[HSE06] Y2Ir3Ga (R-3m), neutral Ga vacancy, 24-atom cell, from the pure elements (remark: doubtful: it includes the strain energy of another functional's geometry): E_f = 3.44 eV
[BEEF-vdW] intermetallic MoCrPt₁₄ (P4/mmm), point defect V_Pt (q = 0) (site 2 of 5), 32-atom cell, from the pure elements (remark: doubtful: it includes the strain energy of another functional's geometry): E_f = 0.66 eV
[PBEsol] intermetallic YbCu₄Al₈ (Immm), point defect Yb_Cu (q = 0), 26-atom cell, from the pure elements (remark: doubtful: it relaxed to a cell whose proportions differ from the given one's by over 8%): E_f = 2.77 eV
[PET-OMAD-S (machine-learned potential)] SbGaTe3 (P-1), neutral Te vacancy (site 1 of 3), 30-atom cell, from the pure elements (remark: doubtful: it includes the strain energy of another functional's geometry): E_f = 1.31 eV